Computed values

Ta(NMe2)5 adsorbed on Si(100)-(2×1), with one H on each dimer atom (undissociated, 0.85 molecules/nm²) was studied in rev-vdW-DF2//r2SCAN+rVV10 (remark: not checked against measurements), where its adsorption energy, negative when adsorption is favourable equals -0.75 eV.

the gas-phase reaction BH2F → BH2 + F was studied in r2SCAN-D4//PBE0-D3(BJ) (remark: not checked against measurements), where its reaction enthalpy for bond cleavage at 298 K equals 692.3 kJ/mol.

the reaction SiCl2I* → SiCl2* + I* on Si-terminated ZrSi2(021) (axes c < a < b) was studied in optB88-vdW//rev-vdW-DF2 (remark: not checked against measurements), where its ΔE of reaction with adsorbates at infinite separation equals -0.83 eV.

Within DFT (PBEsol), Al randomly substituted for Ta in N1 Ta1 (Fm-3m, #225) (c = 2.9/100 per lattice site, or 6% relative to Ta sites only) (remark: the perfect host distorts too) is found to have a typical Al–Al NN distance of 3.81 Å, a typical separation of Al from its nearest Ta neighbour of 3.05 Å, a typical separation of Al from its nearest N neighbour of 1.98 Å, a typical Ta–Ta NN distance of 2.85 Å, a typical separation of Ta from its nearest N neighbour of 2.17 Å and a typical N–N NN distance of 2.86 Å.